Calculated properties

formula, symmetry, functional, E_f [eV per atom]
TaMoO, P4/mmm, r²SCAN, -0.81